[r2SCAN meta-GGA] Ba4MgIn3 (P4/mmm, no. 123): magnetisation = 0.014 T, spin polarisation at Fermi level = -24 %